With r2SCAN on HSE06 geometries, we obtain for a vacancy of Si next to interstitial F in 4H-SiC (P63mc) (4H polytype, charge -2, spin 1/2, on the quasi-cubic site of Si, about Cs symmetry, nucleus: C with 3 Si at 1.82 to 1.83 Å, with the most spin) a Voronoi atomic spin population ρ of 0.642 electrons.
Calculations on Σ3 [1-10] tilt ATGB in fcc Rh with (11-1) and (-1-15) terminating planes with r²SCAN yield a site-to-nucleus distance of the largest interstitial site of 2.02 Å.
With RPBE//r2SCAN+rVV10, we obtain for initially bare bixbyite In2O3(111), after adsorbing 1.7 HCl per nm² (1.78 nm² cell) a vacuum-level shift ΔE_vac from the unmodified surface, with the slab-interior potential as reference of 0.00 eV.
Calculations on C_{i} in beta-silicon nitride (#176) (charge -1, spin 1/2, about Cs symmetry) with r2SCAN on HSE06 geometries yield a summed spin population Σρ(C) of 0.03 electrons, a summed spin population Σρ(N) of 0.91 electrons and a summed spin population Σρ(Si) of 0.07 electrons.